Calculated properties

SbTe<sub>2</sub>Y (space group P4/mmm) by r2SCAN+D4 → ρ 6.28 g cm⁻³, Fermi-level density of states 0.527 per eV per atom